{"compound": "PtAgCu3", "space_group": "I4mm, No. 107", "system": "Ag_Pt^{×} defect, 25 atoms per supercell, pure elements as reference", "method": "PBEsol", "defect formation energy [eV]": 0.19}
{"compound": "Fe4RhPt", "space_group": "F-43m, No. 216", "system": "Fe_Rh^{×} defect, 24 atoms per supercell, pure elements as reference", "method": "SOGGA11", "remark": "doubtful: it includes the strain energy of another functional's geometry", "defect formation energy [eV]": 0.23}